Simulation summary

[GGA-PBEsol] hexagonal close-packed Al: bulk modulus K = 79 GPa [expt.: Al (Fm-3m): bulk modulus = 75.2 GPa (isothermal)]
[GGA-PBEsol] CuCdO₂ [#123]: bulk modulus K = 152 GPa
[MACE-MPA-0 (machine-learned potential)] PbGe2SiO8 [C2]: bulk modulus K = 15 GPa
[PBE+D3(BJ)] In3GaTeSe3 [P3m1]: bulk modulus K = 26 GPa
[r²SCAN] LiRhAl2 [Fm-3m]: bulk modulus K = 130 GPa
[SevenNet-l3i5 (machine-learned potential)] Be₂KBO₃Cl₂ [#155]: bulk modulus K = 48 GPa
[MACE-MPA-0 (machine-learned potential)] GaIn₃Cu₄O₈ [#10]: bulk modulus K = 119 GPa
[MACE-MPA-0+D3(BJ) (machine-learned potential)] Ga₃ScMg₂O₈ [#8]: bulk modulus K = 162 GPa
[PBE+D3(BJ)] TiHfSe₄ [#164], on the lattice of HfTiS4: bulk modulus K = 75 GPa
[GGA-PBEsol] Al₂GaLuO₆ [#8]: bulk modulus K = 120 GPa
[GGA-PBEsol] LaAs [P63/mmc], started as wurtzite: bulk modulus K = 58 GPa [expt.: LaAs (Fm-3m): bulk modulus = 92 GPa]
[PET-OMAD-S (machine-learned potential)] Sc₂CaSi₂ [#99]: bulk modulus K = 38 GPa
[GFN1-xTB (tight binding)] SnSi₁₃ [#146]: bulk modulus K = 85 GPa
[r²SCAN+D3(BJ)] CuI2 [P42/nmc]: bulk modulus K = 20 GPa
[GGA-PBEsol] YAgCs₂Cl₆ [#225]: bulk modulus K = 28 GPa
[GGA-PBEsol] hexagonal close-packed Ni (remark: doubtful): bulk modulus K = 230 GPa [expt.: Ni (fcc, Fm-3m): bulk modulus = 188 GPa (0 K)]
[PET-OMat-S (machine-learned potential)] InSbNAs [#156]: bulk modulus K = 60 GPa
[MACE-MPA-0 (machine-learned potential)] In₂Cd₃GeO₈ [#8]: bulk modulus K = 113 GPa
[EAM (force field)] L12 Co₃Ta [#221]: bulk modulus K = 225 GPa
[PET-OMat-S (machine-learned potential)] V₃S₂ [#155]: bulk modulus K = 136 GPa
[PET-OMat-S (machine-learned potential)] NbTaV₂O₈ [#44]: bulk modulus K = 201 GPa
[PET-OMat-S+D3(BJ) (machine-learned potential)] In3Al3PAs5 [P3m1]: bulk modulus K = 64 GPa
[PET-MAD-S 1.6 (machine-learned potential)] InLiCs₂I₆ [#123]: bulk modulus K = 13 GPa
[GGA-PBE] CsCl-type AlRu: bulk modulus K = 202 GPa [expt.: bulk modulus = 208 GPa]
[MACE-MPA-0 (machine-learned potential)] GaIn₂BiO₆ [#146]: bulk modulus K = 143 GPa
[SevenNet-0 (machine-learned potential)] BiNaO₃ [#161], started as R3c: bulk modulus K = 87 GPa
[rev-vdW-DF2] WSnTe₄ [#10]: bulk modulus K = 34 GPa
[EAM (force field)] Pt₃Co₃Fe₂ [#115]: bulk modulus K = 203 GPa
[PET-OMat-S (machine-learned potential)] SnKAsCl₂ [#187]: bulk modulus K = 17 GPa
[r²SCAN] AlSc₂YN₄ [#10]: bulk modulus K = 201 GPa
[r²SCAN] Sn₂PbSrO₆ [#123]: bulk modulus K = 169 GPa
[GGA-PBEsol] CaSiO3 [Pm-3m], on the lattice of PbSiO3: bulk modulus K = 141 GPa [expt.: CaSiO3 (cubic perovskite, Pm-3m): bulk modulus = 232 GPa (extrapolated to zero pressure, with K' = 4.8, multiple-anvil P-V-T)]